Calculations on La at the Ca position in SrCaO2 (strontium calcium oxide) (No. 141) with r²SCAN with HSE06 band edges (remark: further charges may be stable) yield a transition level above valence band (+1/0) of 5.00 eV and a transition level below conduction band (+1/0) of 0.02 eV.